Simulation summary

compound & system & method & remark & nuclear quadrupole coupling constant C_Q of ⁷¹Ga [MHz] \\
\hline
amorphous InGaZnO$_{4}$ cooled from the melt at 3 K/ps & Ga atom (bonded to 5 O at 1.89 to 1.98 Å), defect-free, quenched sample 7 & r²SCAN with semicore states & such values missed their lab check; a learned potential made the glass & -16.0 \\